Simulation summary

At the r2SCAN+rVV10 level, RuSb (Pnma) shows a G of 61 GPa and a Young's modulus E of 162 GPa.

According to r2SCAN+rVV10, Y2ReAl3 (P6_3/mmc) has a G of 69 GPa and a Young's modulus E of 171 GPa.

At the r²SCAN level, bismuth scandate (R3c) shows a G of 42 GPa and a Young's modulus E of 109 GPa.

According to r2SCAN+rVV10, InGaO2 (R-3m) has a G of 84 GPa and a Young's modulus E of 215 GPa.

At the r²SCAN level, Mg15PdHf8O32 (P1) shows a G of 64 GPa and a Young's modulus E of 166 GPa.

According to r2SCAN+rVV10, InMoO4 (P2/c) has a G of 65 GPa and a Young's modulus E of 174 GPa.

At the r2SCAN+U+rVV10 level, Sc3MoO6 (R-3) shows a G of 74 GPa and a Young's modulus E of 197 GPa.

According to r²SCAN, Th4Ge3N2 (C2/m) has a G of 44 GPa and a Young's modulus E of 109 GPa.

According to r²SCAN, chalcopyrite cadmium tin phosphide has a G of 31 GPa and a Young's modulus E of 81 GPa.

According to r²SCAN, GdMnO4 (I4_1/amd) has a G of 47 GPa and a Young's modulus E of 125 GPa.

According to r²SCAN, PrMgGe (P4/nmm) has a G of 45 GPa and a Young's modulus E of 109 GPa.

According to r2SCAN+U, CaTiMo(AsO4)3 (R3c) has a G of 44 GPa and a Young's modulus E of 116 GPa.

According to r²SCAN, HgZnS2 (I-42d) has a G of 24 GPa and a Young's modulus E of 64 GPa.

According to r²SCAN, MnGe15Te8Se8 (P1) has a G of 20 GPa and a Young's modulus E of 49 GPa.

At the r²SCAN level, Mg3NiO4 (Pm-3m) shows a G of 130 GPa and a Young's modulus E of 314 GPa.

According to r²SCAN, PrCuS2 (P2_1/c) has a G of 41 GPa and a Young's modulus E of 105 GPa.

According to r2SCAN+rVV10, HgSn3SbP (Imm2) has a G of 21 GPa and a Young's modulus E of 55 GPa.

At the r²SCAN level, Ba3Cr2S6 (R-3c) shows a G of 33 GPa and a Young's modulus E of 83 GPa.

According to r²SCAN, boron (Pnnm) has a G of 247 GPa and a Young's modulus E of 544 GPa. In experiments on B (phase not stated), the shear modulus is 179.2 GPa. In experiments on B (rhombohedral, R-3m), the Young's modulus is 441 GPa.

According to r2SCAN+rVV10, Y5SnSe4 (I4/m) has a G of 44 GPa and a Young's modulus E of 110 GPa.

According to r²SCAN, MgAl6O10 (Cm) has a G of 112 GPa and a Young's modulus E of 286 GPa.

At the r²SCAN level, Sc3CuAl3Si2 (P-62m) shows a G of 74 GPa and a Young's modulus E of 179 GPa.

According to r²SCAN, HgZnGe2As4 (I-4) has a G of 37 GPa and a Young's modulus E of 92 GPa.

According to r2SCAN+rVV10, Zn2Ge2SbP3 (C2) has a G of 48 GPa and a Young's modulus E of 118 GPa.